{"formula": "substitutional defect Cr_S in an unsupported 2H-WS2 sheet one monolayer thick", "xc": "rev-vdW-DF2", "remark": "a lower bound, as the guest's own compounds aren't counted; not checked against measurements", "E^f(q = 0) at the W-rich limit, Cr chemical potential set by bulk bcc Cr [eV]": 3.33, "E^f(q = 0) at the S-rich limit, Cr chemical potential set by bulk bcc Cr [eV]": 4.58}
{"formula": "wurtzite AlN doped with B (8.33% of all cation sites), with the dopants filling adjacent c-planes in sequence", "case": "Al44B4N48 supercell, zero stress, monodomain", "xc": "GGA-PBEsol", "remark": "the same calculation in r2SCAN+rVV10 missed its lab check", "d33 piezoelectric coefficient [pm/V]": 5.8, "d31 piezoelectric coefficient [pm/V]": -2.4, "d15 piezoelectric coefficient [pm/V]": -2.6, "d33,f (clamped film, along c) [pm/V]": 4.35}
{"formula": "3C-SiC", "sg": "#216", "case": "Be_C", "xc": "DD-RSH-CAM", "minimum Be–Si interatomic distance in charge state +1 [Å]": 2.10, "off-centre displacement of the Be atom at charge +1 [Å]": 0.01, "minimum Be–Si interatomic distance in charge state 0 [Å]": 2.01, "off-centre displacement of the Be atom at charge 0 [Å]": 0.07}
{"formula": "the gas-phase abstraction RuCl4 + H → RuCl3 + HCl", "xc": "ωB97X-D3(BJ)", "remark": "a ground state's spin is unsure", "ΔS of reaction at 1 bar and 298 K [J/(mol K)]": 63.2, "zero-point energy correction to the reaction enthalpy [kJ/mol]": 13.6}